Simulation summary

crystal  space group  case  functional  3rd-order/2nd-order force ratio in percent for thermal displacements with classical statistics  4ph percentage of the scattering rate of heat-carrying modes  percent of lattice heat conduction due to interband phonon tunneling
B₅CdEuO₁₀  P2₁/c  temp. 300 K  r2SCAN  12  5  15
spinel zirconium(IV) nitride  -  temp. 300 K  r2SCAN  13  7  7
alpha-silver aluminate  -  temp. 600 K  r2SCAN  20  18  2
AsCd₂P₃Sn₂  C2  temp. 600 K  r²SCAN+rVV10  26  28  2
O₂Sc₂Se  P6₃/mmc  temp. 600 K  r2SCAN  20  8  6
PrEr3S6  P21/m  at 300 K  r2SCAN  17  4  6
MoSe₂Te₆W₃  P6̄m2  temp. 300 K  r²SCAN+rVV10  14  3  0.00
RhSbSe  P2₁3  temp. 300 K  r2SCAN  13  4  1
Ca₂HfO₆Zr  P2₁/c  temp. 300 K  r2SCAN  15  12  13
PbSb₂Te₄  R3̄m  temp. 300 K  r²SCAN+rVV10  23  11  18
AlFeRuV  F4̄3m  temp. 300 K  r2SCAN  9  4  0.00
CaPbSr  Pnma  temp. 600 K  r2SCAN  27  17  12
GaInTe₄Zn  I4̄  temp. 300 K  r²SCAN+rVV10  20  9  1
Ag2Mg2TeO6  C2/m  at 300 K  r2SCAN  15  15  2
InLa₃O₆  Cmc2₁  temp. 300 K  r2SCAN  18  7  12
CoF₆Ge  R3̄  temp. 300 K  r²SCAN+U  17  13  5
HoS₃Sc  Pnma  temp. 600 K  r2SCAN  23  22  34
GeRuS  Pmn2₁  temp. 300 K  r2SCAN  13  2  1
GeMn₂O₆Zn  R3  temp. 300 K  r²SCAN+U  14  9  5
ilmenite-type sodium manganese trichloride  -  temp. 300 K  r²SCAN+U  27  11  22
BaO₅Zr₂  C2/m  temp. 300 K  r2SCAN  15  14  34
Ca2ZnAsN  P21/m  at 300 K  r2SCAN  19  5  4
lutetium oxysulfide (Lu₂O₂S)  P3̄m1  temp. 600 K  r2SCAN  20  9  3
CuLuO₂  R3̄m  temp. 600 K  r2SCAN  27  24  2